Task: estimate the r²SCAN result for HfTi₂AlC [#123].
Answer: calculated VBM–CBM gap 0.00 eV